Simulation summary

crystal  symmetry  system  method  result
tetragonal Zn4Ni3Hf  I4/mmm  -  HSE06  mean atomic volume 13.8 A^3/atom
tetragonal Mo5FeGe2  P-4m2  -  r2SCAN  density ρ 9.616 g/cc; mean nearest-neighbor separation 2.505 Å; lattice constant a 4.896 Å; c 4.905 Å; average nearest-neighbor distance around Fe (CN = 14) 2.844 Å; average nearest-neighbor distance around Mo (CN = 14) 2.847 Å
orthorhombic ordered Mg0.2Zn0.8Se0.2Te0.8  Imm2  -  r2SCAN  mean atomic volume 28.2 A^3/atom
rhombohedral SnB2TiO6  R-3  (11-20) in-plane biaxial strain of -0.8%  MACE-MPA-0 (machine-learned potential)  mean atomic volume 11.3 A^3/atom
Cs2AgInCl6 double perovskite  Fm-3m  -  PBEsol  calculated bandgap 0.79 eV
rhombohedral AgSc3Y2Se8  R3m  -  PBEsol  elastic constant C13 49.76 GPa; elastic constant C33 99.05 GPa; elastic constant C44 10.04 GPa; ν_VRH 0.401; polycrystalline longitudinal sound velocity 4.035 km/s; transverse sound velocity v_t of the polycrystalline aggregate 1.642 km/s
orthorhombic AlInScMg  Pmmm  -  HSE12s  calculated bandgap 0.00 eV
HgBe3S3Se  R3m  -  PET-OMAD-S (machine-learned potential)  wavenumber of the lowest-lying optical phonon at the Brillouin zone centre (negative if imaginary) 36.24 cm-1